Calculated properties

Crystal & Space group & Case & Functional & Remark & Binding energy E$_{b}$ (positive values indicate an attractive interaction) [eV] \\
\hline
elemental ruthenium (Ru) & P6$_{3}$/mmc, No. 194 & substitutional Cu-S pair (both on Ru sites), 96-site supercell, 4.81 Å apart, on lattice sites 4.27 Å apart, sharing no host neighbours & RPBE on rescaled r²SCAN geometries & the same calculation in r2SCAN missed its lab check on indium's pairs in Cu and Ag & 0.037 \\